Compound & Case & Method & Remark & Result \\
\hline
amorphous HfO$_{2}$ slab terminated by 6.7 F per nm² & methoxo(methyl)bis(methylcyclopentadienyl)hafnium adsorbed, 1.19 nm² cell & transition-state theory on HSE06-D3(BJ)//r2SCAN+rVV10 & not checked against measurements; one patch of a glass that a learned potential made; the slab has a lower form & Arrhenius activation energy of molecular desorption at 250 °C 2.07 eV; log10 k$_{des}$ (k$_{des}$ in s⁻¹) for desorption of the intact molecule at 150 °C -4.2; log10 k$_{des}$ (k$_{des}$ in s⁻¹) for desorption of the intact molecule at 250 °C 0.6; log10 k$_{des}$ (k$_{des}$ in s⁻¹) for desorption of the intact molecule at 350 °C 3.8; log10 k$_{des}$ (k$_{des}$ in s⁻¹) for desorption of the intact molecule at 450 °C 6.1 \\
a-SiO$_{2}$ (4.1 OH/nm²) & GaCl3 adsorbed on a full inhibitor layer of (dimethylamino)trimethylsilane (bound by SiMe3(NMe2) + H* → SiC3H9* + C2H7N; 2.8 per nm²), 1.45 nm² cell & transition-state theory on ωB97M-V//r2SCAN+rVV10 & not checked against measurements; one patch of a glass that a learned potential made; the slab has a lower form; with estimated vibrations & Arrhenius activation energy of molecular desorption at 250 °C 0.70 eV; log10 k$_{des}$ (k$_{des}$ in s⁻¹) for desorption of the intact molecule at 150 °C 9.7; log10 k$_{des}$ (k$_{des}$ in s⁻¹) for desorption of the intact molecule at 250 °C 11.3; log10 k$_{des}$ (k$_{des}$ in s⁻¹) for desorption of the intact molecule at 350 °C 12.4 \\
clean (111) facet of Rh & tricarbonyl(trimethylenemethane)ruthenium adsorbed on a full inhibitor layer of (dimethylamino)trimethylsilane (bound by SiMe3(NMe2) → SiC5H14N* + ½ H2; 2.0 per nm²), 0.99 nm² cell & transition-state theory on r2SCAN+rVV10 & not checked against measurements; r2SCAN+rVV10's magnetism here may be an artefact; with estimated vibrations & Arrhenius activation energy of molecular desorption at 250 °C 0.69 eV; log₁₀ of the Arrhenius prefactor for desorption of the intact molecule, in s⁻¹, at 250 °C 17.6; log10 k$_{des}$ (k$_{des}$ in s⁻¹) for desorption of the intact molecule at 150 °C 9.3; log10 k$_{des}$ (k$_{des}$ in s⁻¹) for desorption of the intact molecule at 250 °C 10.9; log10 k$_{des}$ (k$_{des}$ in s⁻¹) for desorption of the intact molecule at 350 °C 12.0 \\
amorphous MoO3 with 4.1 OH per nm² (a model of molybdenum's native oxide), carrying the product of O-H* + Ru(tmm)(CO)3 → O-Ru(CO)3(tmm·H)* & H2 adsorbed, 1.46 nm² cell & transition-state theory on r2SCAN+rVV10 & not checked against measurements; one patch of a glass that a learned potential made & Arrhenius activation energy of molecular desorption at 250 °C 0.15 eV; log₁₀ of the Arrhenius prefactor for desorption of the intact molecule, in s⁻¹, at 250 °C 12.5; log10 k$_{des}$ (k$_{des}$ in s⁻¹) for desorption of the intact molecule at 150 °C 10.7; log10 k$_{des}$ (k$_{des}$ in s⁻¹) for desorption of the intact molecule at 250 °C 11.0; log10 k$_{des}$ (k$_{des}$ in s⁻¹) for desorption of the intact molecule at 350 °C 11.3; log10 k$_{des}$ (k$_{des}$ in s⁻¹) for desorption of the intact molecule at 450 °C 11.4 \\
Si(100)-(2×1), with one NH2 and one H on each dimer, and every NH2 on the same side of the row & HfCl4 adsorbed on a full inhibitor layer of butanethiol (bound by BuSH + NH2* → C4H9S* + NH3; 3.4 per nm²), less one molecule per cell,, 1.18 nm² cell & transition-state theory on rev-vdW-DF2//r2SCAN+rVV10 & not checked against measurements; with estimated vibrations & Arrhenius activation energy of molecular desorption at 250 °C 1.25 eV; log10 k$_{des}$ (k$_{des}$ in s⁻¹) for desorption of the intact molecule at 150 °C 3.3; log10 k$_{des}$ (k$_{des}$ in s⁻¹) for desorption of the intact molecule at 250 °C 6.2; log10 k$_{des}$ (k$_{des}$ in s⁻¹) for desorption of the intact molecule at 350 °C 8.1 \\
distorted bare cubic TaN(100) surface & pentakis(dimethylamido)tantalum adsorbed on a full inhibitor layer of bis(dimethylamino)dimethylsilane (bound by SiMe2(NMe2)2 → SiC4H12N* + C2H6N*; 1.3 per nm²), 1.54 nm² cell & transition-state theory on optB88-vdW//r2SCAN+rVV10 & not checked against measurements; its electronic state is in doubt; the ideal slab's distortion is peculiar to this cell; with estimated vibrations & Arrhenius activation energy of molecular desorption at 250 °C 0.98 eV; log10 k$_{des}$ (k$_{des}$ in s⁻¹) for desorption of the intact molecule at 150 °C 7.9; log10 k$_{des}$ (k$_{des}$ in s⁻¹) for desorption of the intact molecule at 250 °C 10.2; log10 k$_{des}$ (k$_{des}$ in s⁻¹) for desorption of the intact molecule at 350 °C 11.7 \\
clean (110) facet of Mo & MoCl5 adsorbed on a full inhibitor layer of benzenethiol (bound by PhSH → C6H5S* + ½ H2; 2.0 per nm²), less one molecule per cell,, 1.54 nm² cell & transition-state theory on optB88-vdW//r2SCAN+rVV10 & not checked against measurements; its electronic state is in doubt; with estimated vibrations & Arrhenius activation energy of molecular desorption at 400 °C 6.27 eV; log10 k$_{des}$ (k$_{des}$ in s⁻¹) for desorption of the intact molecule at 250 °C -42.4; log10 k$_{des}$ (k$_{des}$ in s⁻¹) for desorption of the intact molecule at 400 °C -28.9; log10 k$_{des}$ (k$_{des}$ in s⁻¹) for desorption of the intact molecule at 550 °C -20.4 \\
clean (110) facet of W & bis(cyclopentadienyl)dihydridomolybdenum adsorbed on a full inhibitor layer of aniline (bound by aniline → C6H6N* + ½ H2; 2.7 per nm²), less one molecule per cell,, 1.48 nm² cell & transition-state theory on rev-vdW-DF2//r2SCAN+rVV10 & not checked against measurements; with estimated vibrations & Arrhenius activation energy of molecular desorption at 250 °C 1.67 eV; log10 k$_{des}$ (k$_{des}$ in s⁻¹) for desorption of the intact molecule at 150 °C -2.0; log10 k$_{des}$ (k$_{des}$ in s⁻¹) for desorption of the intact molecule at 250 °C 1.8; log10 k$_{des}$ (k$_{des}$ in s⁻¹) for desorption of the intact molecule at 350 °C 4.4 \\
clean (0001) facet of Ru & HfCl4 adsorbed on a full inhibitor layer of p-toluidine (bound by toluidine → C7H8N* + ½ H2; 1.9 per nm²), 1.57 nm² cell & transition-state theory on rev-vdW-DF2//r2SCAN+rVV10 & not checked against measurements; with estimated vibrations & Arrhenius activation energy of molecular desorption at 250 °C 0.81 eV; log10 k$_{des}$ (k$_{des}$ in s⁻¹) for desorption of the intact molecule at 150 °C 7.9; log10 k$_{des}$ (k$_{des}$ in s⁻¹) for desorption of the intact molecule at 250 °C 9.8; log10 k$_{des}$ (k$_{des}$ in s⁻¹) for desorption of the intact molecule at 350 °C 11.0 \\
clean TiN(100) surface & MoCl5 adsorbed on a full inhibitor layer of methanesulfonic acid (bound by MeSO3H → CH3SO3* + ½ H2; 5.6 per nm²), 1.78 nm² cell & transition-state theory on r2SCAN+rVV10 & not checked against measurements; the adsorbed precursor is ionized, so this holds only at about one per cell; with estimated vibrations & Arrhenius activation energy of molecular desorption at 400 °C 0.92 eV; log₁₀ of the Arrhenius prefactor for desorption of the intact molecule, in s⁻¹, at 400 °C 16.8; log10 k$_{des}$ (k$_{des}$ in s⁻¹) for desorption of the intact molecule at 250 °C 7.9; log10 k$_{des}$ (k$_{des}$ in s⁻¹) for desorption of the intact molecule at 400 °C 9.9; log10 k$_{des}$ (k$_{des}$ in s⁻¹) for desorption of the intact molecule at 550 °C 11.2 \\
amorphous Al2O3 with 7.2 OH per nm² & MoCl5 adsorbed on a full inhibitor layer of 1,2-ethanedithiol (bound by ethanedithiol + OH* → C2H5S2* + H2O; 2.7 per nm²), 1.11 nm² cell & transition-state theory on HSE06-D3(BJ)//r2SCAN+rVV10 & not checked against measurements; one patch of a glass that a learned potential made; the reference layer relaxed to a lower form; the slab has a lower form; with estimated vibrations & Arrhenius activation energy of molecular desorption at 400 °C 1.39 eV; log10 k$_{des}$ (k$_{des}$ in s⁻¹) for desorption of the intact molecule at 250 °C 4.8; log10 k$_{des}$ (k$_{des}$ in s⁻¹) for desorption of the intact molecule at 400 °C 7.8; log10 k$_{des}$ (k$_{des}$ in s⁻¹) for desorption of the intact molecule at 550 °C 9.7 \\
β-Si$_{3}$N$_{4}$(0001) with 6.0 OH/nm² and 6.0 NH/nm² & trimethoxy(propyl)silane adsorbed, 1.50 nm² cell & transition-state theory on ωB97M-V//r2SCAN+rVV10 & not checked against measurements; the slab has a lower form & Arrhenius activation energy of molecular desorption at 250 °C 1.02 eV; log10 k$_{des}$ (k$_{des}$ in s⁻¹) for desorption of the intact molecule at 150 °C 7.2; log10 k$_{des}$ (k$_{des}$ in s⁻¹) for desorption of the intact molecule at 250 °C 9.6; log10 k$_{des}$ (k$_{des}$ in s⁻¹) for desorption of the intact molecule at 350 °C 11.2; log10 k$_{des}$ (k$_{des}$ in s⁻¹) for desorption of the intact molecule at 450 °C 12.3 \\